Simulation summary

When KSrAg2Te4 [Cc] is calculated with HSE06, the theoretical band gap is 0.1 eV.

When Y3GeN2 [C2/m, monoclinic] is calculated with HSE06, the theoretical band gap is 0.0 eV.